crystal & system & method & remark & result \\
\hline
otherwise H-covered Si(001) with a (2×1) reconstruction & reaction SiH4(g) → SiH3* + H* (dissociative adsorption; SiH3 goes to the Ge atom and H to the Si atom) at the two atoms of one dimer (bare Si and bare Ge), 2.36 nm² cell & transition-state theory on ωB97M-V//r²SCAN+rVV10 with a CCSD(T) cluster correction & r2SCAN+rVV10 missed its lab check on barriers & log10 of the rate constant in s⁻¹ from the adsorbed state at 800 °C 10.3 \\
H-terminated Si(001)-(2×1) under +3.0% in-plane strain & reaction Si2H6(g) + H* → SiH3* + SiH4(g) (exchange with a surface group; the molecule's Si atom gives one of its own H atoms to the leaving group, and takes the surface's) at a surface Si atom, 2.51 nm² cell & transition-state theory on rev-vdW-DF2//r²SCAN+rVV10 & not checked against measurements & log10 of the rate constant in s⁻¹ from the adsorbed state at 800 °C 4.8; log10 of the rate constant in s⁻¹ from the adsorbed state at 1000 °C 6.0 \\
α-cristobalite SiO$_{2}$(101) with single silanols (one OH per surface Si) at 4.9 per nm² & reaction O-AlMe2* + H2O → O-AlMe(OH)* + CH4 (co-reactant's ligand exchange; following O-H* + AlMe3 → O-AlMe2* + CH4; the grafted Al is bonded to one O and one OH of the surface), 1.63 nm² cell & transition-state theory on HSE06-D3(BJ)//r²SCAN+rVV10 & r2SCAN+rVV10 missed its lab check on barriers & log10 of the rate constant in s⁻¹ from the adsorbed state at 400 °C 6.1 \\